According to PBEsol ΔSCF on r2SCAN+rVV10 geometries, a surface Ru atom (bonded to O and 9 Ru, and to Cl of the adsorbate; 1.1 Å below the adsorbate-free surface's top heavy atom; one of 2 alike) beside reacted MoCl5 (split into Cl4Mo (on Ru) and Cl (on Ru)) on Ru(0001), with a quarter layer of O in hcp hollows (2×2) (coverage 0.99 per nm²) (remark: its lab check passed, but had no case like this; other products may be lower) has a binding energy of the Ru 3d5/2 photoemission line (zero at the Fermi level, calibrated using one measured line) of 280.18 eV and a ruthenium 3d5/2 core-electron binding energy shift (ΔCEBE) from the same level in the substrate of 0.19 eV.